Simulation summary

1. rubidium chloride (100) [Fm-3m]/sodium bromide (100) [Fm-3m]: r²SCAN+rVV10 with HSE06 band edges valence band lineup (RbCl measured from NaBr) -0.612 eV, conduction band lineup (RbCl measured from NaBr) 0.343 eV
2. P4/nmm BiOI(001) on P21/m ZrSe3(001): r²SCAN+rVV10 with HSE06 band edges valence band lineup (BiOI measured from ZrSe3) -1.06 eV, conduction band lineup (BiOI measured from ZrSe3) 0.00869 eV